DFT results

4H-SiC [P63mc], C on Si's site next to S on C's site, 4H polytype, charge 0, on the C site with 4 Si at 1.88 to 1.90 Å and the Si site with 4 C at 1.88 to 1.89 Å, atom: S with 3 Si at 2.13 to 2.14 Å and 1 C at 2.65 Å, part of the defect by HSE06 ΔSCF on r2SCAN geometries (remark: such values missed their lab check, which had only other elements) -> S 2p binding energy minus that of sulfur substituting for carbon in charge state +2 -1.82 eV
zinc blende gallium(III) arsenide [F-43m, cubic], (S_As–H_i) defect complex, charge 0, atom: S with 3 Ga at 2.39 Å, part of the defect by HSE06 ΔSCF on r2SCAN geometries (remark: such values missed their lab check, which had only other elements; one k-point can split like atoms by about 0.3 eV) -> S 2p binding energy minus that of sulfur substituting for arsenic in charge state +1 -0.73 eV